r2SCAN+rVV10 gives AuGa<sub>2</sub>AlAs<sub>2</sub>Te<sub>2</sub> (P-4m2) an energy of formation of -0.3 eV per atom.
r2SCAN meta-GGA gives Zn2Ga4Se5S3 (Cm) a binding energy of a hydrogen-like donor of 30.0 meV, an orbital radius of a hydrogen-like donor of 25.2 Å and a static permittivity that screens a point charge of 9.5.
r2SCANh gives ZnB6N6 (P-62m) a net moment of 0.0 μB per atom.
r2SCAN+rVV10 predicts that NiZrTe2 (P3m1) has an energy of formation of -0.7 eV per atom.
r2SCAN+rVV10 predicts that HgWO4 (P21/c) has a net moment of 0.0 μB per atom.
r2SCAN meta-GGA gives La<sub>2</sub>Ru<sub>2</sub>Sn (C2/c) a shear modulus of 27 GPa and a Young's modulus of 74 GPa.
r2SCAN meta-GGA predicts that YGeBO<sub>5</sub> (C2/c) has a density of 5.40 g/cm³, an energy above competing phases of 71 meV/atom and a cohesive energy of 6.27 eV/atom.
r2SCAN+rVV10 predicts that monoclinic digallium triselenide has a net moment of 0.0 μB per atom.